Relaxed structures from a DFT study of a free-standing 0.83 nm diameter [100] nanowire of Ta2Si (I4/mcm); 21 atoms per repeat

They can include metastable forms, forms that only their symmetry keeps from distorting, and reference structures, such as a clean host or a free molecule. Many lattices were held, and may come from another functional.

A wire (7 Si and 14 Ta atoms), relaxed in PBEsol:
21
Lattice="6.17 0 0 0 19.2 0 0 -9.6 16.6277" pbc="T F F"
Ta 1.057 5.044 5.109
Si 3.21 6.379 5.249
Ta 3.959 3.901 5.754
Ta 0.968 7.59 5.83
Ta 2.211 2.466 6.93
Si 0 3.747 7.028
Ta 5.144 6.165 6.951
Si 3.189 7.893 7.158
Ta 2.044 5.419 7.555
Ta 5.112 1.61 7.923
Ta 1.044 7.712 8.576
Ta 4.126 3.934 8.771
Si 0 5.484 9.148
Si 2.96 1.485 9.26
Ta 1.026 3.195 9.385
Ta 4.03 6.918 9.456
Ta 5.202 1.817 10.561
Ta 2.14 5.504 10.616
Si 0 6.994 10.991
Si 2.981 3.059 11.12
Ta 5.127 4.485 11.22

A wire (7 Si and 14 Ta atoms), relaxed in r2SCAN:
21
Lattice="6.17 0 0 0 19.2 0 0 -9.6 16.6277" pbc="T F F"
Ta 1.09 5.011 5.099
Si 3.224 6.372 5.249
Ta 3.97 3.88 5.735
Ta 0.987 7.604 5.806
Ta 2.2 2.453 6.904
Ta 5.164 6.182 6.944
Si 0 3.763 7.048
Si 3.203 7.896 7.146
Ta 2.05 5.434 7.552
Ta 5.079 1.608 7.887
Ta 1.074 7.724 8.594
Ta 4.12 3.929 8.786
Si 0 5.489 9.155
Si 2.945 1.485 9.252
Ta 1.006 3.185 9.399
Ta 4.035 6.938 9.47
Ta 5.183 1.788 10.568
Ta 2.136 5.513 10.636
Si 0 7.004 11.006
Si 2.967 3.045 11.119
Ta 5.097 4.498 11.236
